Computed values

## tetragonal BaSr3Rh4Co4Sn8 (I4mm)
HISS results
remark: doubtful: it includes the strain energy of another functional's geometry
enthalpy of mixing ΔH_mix from the P4/nmm end members BaRhCoSn2 and SrRhCoSn2: 1.793 meV/atom